First-principles data

We ran LDA on r²SCAN+rVV10 geometries on an orthorhombic (Pca2_1) Hf0.5Zr0.5O2(001) ferroelectric capacitor with Mo(110) electrodes at zero bias (8-cation-layer ordered-alloy film, bcc-Mo electrodes strained to the film lattice, monodomain, sharp interfaces, P relative to cubic fluorite, topmost cation layer fully substituted with Sc, 1/2 O vacancies at the top interface per cation in that layer, P pointing toward the top electrode) (remark: not checked against measurements; the film became distorted at an interface) and found that its out-of-plane electric field in the film (negative if it opposes the polarization) is -3.6 MV/cm.